First-principles data

Ta((CH3)3CN) adsorbed on N-terminated ε-TaN(10-11); r2SCAN+rVV10//rev-vdW-DF2 (remark: the same calculation in rev-vdW-DF2 missed its lab check); formation energy (against Ta(s), CH4(g), NH3(g) and H2(g)): 2.20 eV
(CH3)3CN on Cl/Mo(110) at an Cl precoverage of 7.1 atoms/nm², surface cell area 1.12 nm²; optB88-vdW//rev-vdW-DF2 (remark: the same calculation in rev-vdW-DF2 missed its lab check on clean surfaces); formation energy (against CH4(g), NH3(g) and H2(g)): 1.88 eV; change in adsorption energy from the clean surface (positive if weaker): 1.30 eV
O2 interstitial in amorphous Ga-Zn oxide with a cation ratio of Ga:Zn = 1:2, located by a void, where at net charge 0 it sits as triplet molecular O2, one O free of metal bonds and the other forming a 2.48 Å Zn–O bond, electron chemical potential at the CBM, gaseous O2 as reference state; HISS (remark: a learned potential made the glass; not checked against measurements, and a related check on crystals missed; without dispersion; one site in one model); formation energy (charge -1): -0.94 eV
CH2CH adsorbed on Ir(211); rev-vdW-DF2 (remark: this method missed its lab check); formation energy (against CH4(g) and H2(g)): 0.74 eV
Nb4N3 [I4/mmm], neutral Nb vacancy, rich limits set by the pure elements or spontaneous vacancies, ignoring other compounds; optB86b-vdW on r2SCAN geometries (remark: not checked against measurements); formation energy (Nb-rich): 2.05 eV; formation energy (N-rich): 0.04 eV
interstitial H near the interface of amorphous SiO2 on amorphous InGaZnO4 (model 2), 5.0 Å from interface 2 in a-SiO2, bonded to 1 O for q = +1 and to 1 Si for q = -1, EF at the VBM of a-InGaZnO4, relative to H2 molecules; HSE06 (remark: one site in one model; not checked against measurements); formation energy (charge +1): -2.26 eV; formation energy (charge 0): 3.02 eV; formation energy (charge -1): 4.84 eV
CHC(ads) on Ru(0001); RPBE//rev-vdW-DF2 (remark: the same calculation in rev-vdW-DF2 missed its lab check); formation energy (against CH4(g) and H2(g)): 2.58 eV
interstitial H atom near the interface of Al2O3 with Al0.25Ga0.75N(0001), 4.6 Å into the Al0.25Ga0.75N from interface 1, the Ga face, (0001), of Al0.25Ga0.75N against Al2O3, bonded to 1 N at charge +1, bonded to 1 Al + 2 Ga at charge -1, Fermi level at the VBM of Al0.25Ga0.75N, against H2 molecules; r²SCAN (remark: one site in one model; not checked against measurements); formation energy (charge +1): -0.31 eV